Computed values

Task: estimate the DFT-r2SCAN result for monoclinic Ba₇O₁₉W₄ (C2/m, monoclinic).
Answer: r2SCAN high-frequency relative permittivity 4.33

Task: estimate the DFT-r2SCAN result for a neutral O vacancy in AgAuO2 (P21/c).
Answer: change in total supercell magnetisation on introducing a vacancy 0.00 μ_B

Q: What does DFT-HSE06 give for triclinic GeLiSbSe₃ (P1, triclinic)?
A: The calculated Eg^dir is 0.64 eV and the calculated band gap with SOC is 0.60 eV.

Q: What does RPBE give for a (100)-oriented monoclinic CdCu₂GeSe₂Te₂ surface (C2, monoclinic) (remark: relaxed again to a volume 9% larger than its try's)?
A: The adsorption energy of atomic hydrogen at the GGA-RPBE level is 0.88 eV.

Q: What does DFT-r2SCAN give for hexagonal AsCa₃P₂ (P-62m, hexagonal)?
A: The modulus of rigidity is 34 GPa and the Young's modulus is 84 GPa.

Q: What does r²SCAN+D4 give for rhombohedral SSb₂Te₂ (R-3m, rhombohedral)?
A: The bulk modulus K is 29 GPa.

Task: estimate the DFT-HSE06 result for tetragonal AgCdCuSe₄Sn (I-4, tetragonal) (elements: metals).
Answer: minimum anti-site pair energy 0.16 eV

Q: What does r²SCAN+rVV10 give for orthorhombic Bi₃BrSe₂ (Cmmm, orthorhombic)?
A: The magnetization M is 0.00 μ_B/atom.

Task: estimate the DFT-r2SCAN result for hexagonal Ca₂NPb (P6₃/mmc, hexagonal) (no spin).
Answer: formation energy from the elements -0.84 eV/atom

Task: estimate the r²SCAN+rVV10 result for a copper interstitial defect in monoclinic Cd₂Mg₂Se₃Te (C2, monoclinic) (remark: may include the filling of a band).
Answer: E_bind (single Cu interstitial) -2.31 eV

Task: estimate the DFT-HSE06 result for Cs2PtAs2 (Cmcm).
Answer: calculated band gap 1.53 eV

Task: estimate the DFT-r2SCAN result for the (11-20) surface plane of rhombohedral Sc₂(CN₂)₃ (scandium carbodiimide) (R-3c, rhombohedral).
Answer: specific surface energy 0.67 J/m2

Task: estimate the DFT-r2SCAN result for a neutral gallium-site vacancy in orthorhombic F₆Ga₂Mn (Pnma, orthorhombic).
Answer: change in total supercell magnetisation on introducing a vacancy 1 μ_B

Task: estimate the DFT-HSE06 result for tetragonal AlGaSrTe₄ (P4/nbm, tetragonal).
Answer: calculated band gap 1.56 eV

Task: estimate the r²SCAN+U, at the ground state's structure result for rhombohedral Al₂B₂BaO₇ (R32, rhombohedral).
Answer: estimated depth of the Ce³⁺ 5d level below the conduction band edge 1.42 eV

Q: What does the study of a defect (r²SCAN, against HSE06's band edges) give for a chlorine interstitial defect in triclinic CuGe₁₂P₃Si₁₆ (P1, triclinic)?
A: The defect formation energy at mid-gap under the most favorable growth conditions is 3.18 eV and the interstitial formation energy at mid-gap (elemental reference) is 1.37 eV.

Q: What does DFT-r2SCAN give for hexagonal Ge₂Rh₃Sc (P6₃/mmc, hexagonal)?
A: The bulk modulus K is 178 GPa.

Task: estimate the DFT-r2SCAN result for cubic IrMoTi₂ (Fm-3m, cubic).
Answer: mass density 10.59 g/cm3, energy above the convex hull of competing phases -30 meV per atom, energy of cohesion 6.21 eV/atom and density of states at the Fermi energy 0.94 per eV per atom

Q: What does r²SCAN+rVV10 give for Zn(IO3)2·2H2O (P-1)?
A: The calculated Eg^dir is 4.03 eV.

Task: estimate the the study of a defect in HSE06 (with r²SCAN's lattice and size correction) result for a copper interstitial defect in triclinic O₁₀Sn₄Ti (P-1, triclinic).
Answer: EC − ED (HSE06) 0.40 eV and deepest defect energy level above the VBM or below the CBM, whichever is closer (DFT-HSE06) 1.06 eV

Q: What does r²SCAN+rVV10 give for rhombohedral Ge₃SbTe₅Tl (R3m, rhombohedral)?
A: The bulk modulus K is 38 GPa.

Task: estimate the DFT-r2SCAN result for double perovskite Gd₂IrMgO₆.
Answer: volume 11.7 A^3/atom

Q: What does DFT-r2SCAN give for orthorhombic HoIrSi (Pnma, orthorhombic)?
A: The mass density is 12.12 g/cm3, the energy above the convex hull of competing phases is -32 meV per atom and the density of states at the Fermi energy is 0.33 per eV per atom.

Q: What does DFT-r2SCAN give for tetragonal Ba₃In₅Li₂ (P4/mbm, tetragonal)?
A: The volume is 31.4 A^3/atom.

Q: What does DFT-r2SCAN give for the (10-12) surface of ScZr2N3 (P-3m1)?
A: The specific surface energy is 1.55 J/m2.

Task: estimate the DFT-r2SCAN result for the (021) surface of AgSn2Sb3 (Cc).
Answer: specific surface energy 0.42 J/m2

Task: estimate the r²SCAN+U result for pseudobrookite cobalt dititanate.
Answer: OH adsorption free energy 2.04 eV, oxygen evolution overpotential η 0.81 V and reaction Gibbs energy ΔG of the OH-to-O step 1.99 eV

Q: What does DFT-HSE06 give for La8Ti8Sb7AsO48 (P312)?
A: The formation energy from the elements is -2.70 eV/atom.

Q: What does DFT-r2SCAN give for a (150)-oriented orthorhombic Hf₃OZn surface (Cmcm, orthorhombic)?
A: The specific surface energy is 1.83 J/m2.

Q: What does r²SCAN+rVV10 give for wurtz-stannite Cu₂MgSe₄Si?
A: The mass density is 4.74 g/cm3, the energy above the convex hull of competing phases is 22 meV per atom and the energy of cohesion is 3.84 eV/atom.
Measurements on Cu2MgSe4Si (Pmn21) find a density of 4.676 g/cm³ (orthorhombic, single crystal, calculated from X-ray cell).

Task: estimate the r²SCANh result for CaPb15Tm8Sb8O48 (P1).
Answer: volume 14.0 A^3/atom

Task: estimate the DFT-HSE06 result for pseudocubic P₄Si₃ (P-43m, cubic).
Answer: calculated band gap 0.98 eV